Calculations on OH on H-terminated GaN(0001) with 0.75 ML H relative to the top-layer Ga atoms (coverage 0.95 per nm², intact) with r²SCAN+rVV10 (remark: not checked against measurements; a self-trapped state could be lower; the gap nearly closes, so it's sensitive to the cell and method; the slab has an unscreened polarization field; at best metastable, as a reacted form is lower in r2SCAN+rVV10; a bond of the surface opens) yield an adsorption energy (negative if bound) of -1.95 eV.
Calculations on the etch step (*N)SiF3 + COF2(g) → *N(COF) + SiF4(g) (COF2 breaking the last Si-N back bond; once the site has reacted with 2 HF) on F/NH-terminated β-Si<sub>3</sub>N<sub>4</sub>(0001) (6.0 F/nm², 6.0 NH/nm²) (1.50 nm² cell) with rev-vdW-DF2//r²SCAN+rVV10 (remark: r2SCAN+rVV10 missed its lab check on barriers) yield an activation barrier relative to the adsorbed reactants of 2.38 eV, a transition state energy E<sub>TS</sub> referenced to the free reactants of 2.05 eV, a reverse activation energy relative to the adsorbed products of 3.22 eV and an overall energy barrier (largest increase from any state to a subsequent one, including desorption) of 2.38 eV.